crystal	space group	system	functional	remark	result
Nb4 supported on trimethylsilylated α-cristobalite SiO2(101) with OSiMe3 and OH surface densities of 2.4 and 2.4 nm⁻², respectively	-	most stable structure located, not reacted with the substrate	GGA-PBEsol	the same calculation in r2SCAN+rVV10 missed its lab check; may include a change of the surface itself; an atom lies within the surface; rests on an intact structure that is metastable against reacting with the surface	formation energy per atom relative to the bulk metal 3.25 eV
bare Ti(0001) substrate	-	ordered monolayer of the amine C8H19N (R-NH2 → RNH2*, R = octyl), 4.49 molecules/nm², 1 per cell	BEEF-vdW on rev-vdW-DF2 geometries	this kind of calculation missed its lab check; r2SCAN+rVV10's magnetism here may be an artefact; such changes were mostly too negative; without spin, though the layer may be magnetic	work function change upon coating -2.67 eV
zb-ZnS(110) with 1 ML H2S (one per top Zn), a third of the H2S dissociated to SH + H	-	etch step *Zn + *SH + HCl(g) → *Zn-Cl + H2S(g) (HCl turning SH into H2S), 1.22 nm² surface cell	RPBE//r²SCAN+rVV10	not checked against measurements; the reference surface relaxed to a lower form	activation energy from the adsorbed state 0.59 eV; relative energy of the transition state, with the separated reactants as zero 0.59 eV; reverse barrier from the adsorbed products 0.06 eV
hafnon (hafnium orthosilicate)	-	Y-on-Hf substitution adjacent to a B-on-Si substitution, charge -1, spin 1/2, about Cs symmetry, nucleus: Hf with 8 O at 2.06 to 2.45 Å, 2.2 Å from the atom with the most spin	r²SCAN on HSE06 geometries	-	net unpaired spin inside the atomic Voronoi polyhedron -0.004 electrons
NbSi2 (niobium disilicide)	P6222	aluminum impurity atoms dissolved, chemical-potential range limited by precipitation of the pure elements or by vacancies forming spontaneously, without other compounds as competing phases	r²SCAN	this method missed its lab check	Q (V_Si mechanism, equilibrium, Nb-rich, from the most stable site) 2.49 eV; equilibrium E_a for Si-vacancy-assisted diffusion from the ground-state site, Si-rich 3.29 eV
bare monoclinic HfO2(001)	-	etch step SF6(g) → 2 F (each on 2 Hf) + SF4 (on 1 O), with the surface's O-Hf formed, and Hf-O parted (SF6 breaking its S-F bond), 1.06 nm² cell	HSE06-D3(BJ)//r²SCAN+rVV10	not checked against measurements; the surface is metastable, as it has a lower form	E_ads of the reactant prior to reaction (more negative = stronger binding) -0.34 eV; energy of reaction, separated reactants to product -3.54 eV
SiC (carborundum)	F-43m	As_Si substitutional defect at a 90° Shockley partial with Si core, Burgers vector 1/6⟨112⟩, line along ⟨110⟩, glide plane (111), core structure: glide set, with the double-period reconstruction, one defect per 12.3 Å of line	HSE06 on r²SCAN geometries	the same calculation in r2SCAN missed its lab check in Si	E_b to the dislocation (E_b > 0 attractive), E_F − E_VBM = 0.64 eV 0.86 eV; E_b to the dislocation (E_b > 0 attractive), E_F − E_VBM = 2.23 eV 0.86 eV
AlN(000-1) under H coverage	-	reaction GaCl3(g) + H* → GaCl2* + HCl(g) (exchange with a surface group; the molecule's Cl atom bonds to the surface group's H atom, and the rest of the molecule stays on the surface) at a surface N atom, H atop 3 of 4 outermost atoms, 1.00 nm² lateral cell	r²SCAN+rVV10	-	ZPE(separated products) − ZPE(separated reactants) -0.13 eV